DFT-HSE06 run on monoclinic ZrO2, magnesium-niobium pair (Mg_Zr–Nb_Zr), in its lowest form at each charge (remark: the pair may not be bound; the supercell may bias an open shell's anisotropy; not checked against measurements) finished: linear strain dependence of the formation energy under in-plane biaxial tension on (001), defect charge -3, Fermi level pinned at the valence band edge = -134 meV/%, dE^f/dε under [100] uniaxial tension, charge state -3, E_F = E_V = -120 meV/%
r2SCAN on r2SCAN+rVV10 geometries run on HfS2 (P-3m1) with Br on 1.04% of the S sites (3.1×10²⁰ cm⁻³), bulk layered crystal, periodic array of neutral dopants, at the undoped r2SCAN+rVV10 lattice, no spin-orbit coupling (remark: not checked against measurements) finished: host-core-aligned shift of the valence band maximum (VBM) with doping = -0.025 eV, unfolded spectral weight of the valence band maximum = 98 %, Br share of the VB edge = 0.4 %, ΔE_C on doping (host-core aligned) = -0.027 eV, unfolded weight at the conduction band edge E_c = 83 %, Br character at the bottom of the conduction band = 0.1 %